PBEsol run on BeCd2SeTe2 in Imm2, orthorhombic (remark: doubtful) finished: direction-averaged hole mass m_h (harmonic mean) = 0.216 m₀
PBEsol run on HfGeSi2O8 in Pm finished: direction-averaged hole mass m_h (harmonic mean) = 1.596 m₀
PBEsol run on Ti2Pt2InSb in I-42d, -1.2% biaxial strain in the (001) plane finished: direction-averaged hole mass m_h (harmonic mean) = 0.810 m₀, E_strain = 3.576 meV atom⁻¹, avg. in-plane stress (+ = tension) = -2.376 GPa
PBEsol run on BaSe2Te in P-42_1m, tetragonal (remark: doubtful) finished: direction-averaged hole mass m_h (harmonic mean) = 0.382 m₀
PBEsol run on MgCdZn4Se6 in Cm, on the lattice of MgCdZn4S6 finished: direction-averaged hole mass m_h (harmonic mean) = 0.336 m₀
PBEsol run on ferroelectric LiTaO3 (remark: doubtful) finished: direction-averaged hole mass m_h (harmonic mean) = 1.802 m₀
TPSS run on AlB4N5 in I-4, tetragonal, uniaxial strain ε = +3% along [001] finished: direction-averaged hole mass m_h (harmonic mean) = 0.590 m₀, E_strain = 9.537 meV atom⁻¹, uniaxial tensile stress (negative in compression) = 15.55 GPa
vdW-DF-C09 run on Cs6GaBAs4 in C2, monoclinic (remark: doubtful) finished: direction-averaged hole mass m_h (harmonic mean) = 1.978 m₀
r2SCAN run on Al7PAs6 in R3m, rhombohedral finished: direction-averaged hole mass m_h (harmonic mean) = 0.294 m₀
r2SCAN+D3(BJ) run on C4H10N2O2 in Pnma finished: direction-averaged hole mass m_h (harmonic mean) = 3.164 m₀
TM run on arsenopyrite-type IrN2, -1.5% (100) biaxial strain finished: direction-averaged hole mass m_h (harmonic mean) = 0.414 m₀
rSCAN run on BaLi2O2 in I4_1/amd, tetragonal finished: direction-averaged hole mass m_h (harmonic mean) = 1.148 m₀
rev-vdW-DF2 run on ZrPt2Se6 in C2/m, monoclinic, +2.4% (001) biaxial strain, out-of-plane dimension fixed (remark: doubtful: the gap is so narrow that the bands may be inverted) finished: direction-averaged hole mass m_h (harmonic mean) = 0.619 m₀
PBEsol run on Cs2NaFeBr6 in Fm-3m, cubic (remark: not the ground state; doubtful) finished: direction-averaged hole mass m_h (harmonic mean) = 1.341 m₀, c11 = 36.35 GPa, c12 = 11.04 GPa
r2SCAN run on KCO2H in Cmcm, orthorhombic, +2% (100) biaxial strain finished: direction-averaged hole mass m_h (harmonic mean) = 2.399 m₀, median optical transition energy = 12.93 eV, E_strain = 0.672 meV atom⁻¹, avg. in-plane stress (+ = tension) = 0.629 GPa
rMGGAC run on BaPtTeS6 in P312, trigonal finished: direction-averaged hole mass m_h (harmonic mean) = 1.670 m₀
LDA run on RbKCdO2 in I4mm, -1.5% biaxial strain in the (001) plane finished: direction-averaged hole mass m_h (harmonic mean) = 1.999 m₀
LDA run on HgZn3SSe3 in Cm, monoclinic finished: direction-averaged hole mass m_h (harmonic mean) = 0.172 m₀
r2SCAN run on Rb2CdZnF6 in Fm-3m, cubic (remark: doubtful) finished: direction-averaged hole mass m_h (harmonic mean) = 1.093 m₀
TASK run on MgAgAs-type TiPtGe, +1.5% strain along [110], no Poisson relaxation finished: direction-averaged hole mass m_h (harmonic mean) = 0.621 m₀
r2SCAN run on KNaSr2Cl6 in R3, rhombohedral, uniaxial strain ε = +1.5% along [11-20] (remark: doubtful) finished: direction-averaged hole mass m_h (harmonic mean) = 1.681 m₀
MVS run on SnHBr3 in P63 finished: direction-averaged hole mass m_h (harmonic mean) = 3.027 m₀
PBEsol run on RbSeO2F in P21/m, +1.6% biaxial strain in the (001) plane (remark: doubtful) finished: direction-averaged hole mass m_h (harmonic mean) = 3.829 m₀
PBEsol run on KLaIn2Cl6 in R3, rhombohedral finished: direction-averaged hole mass m_h (harmonic mean) = 2.334 m₀, G_H = 3.37 GPa, Young's modulus E in the Hill approximation = 9.33 GPa, c11 = 24.61 GPa, c12 = 19.26 GPa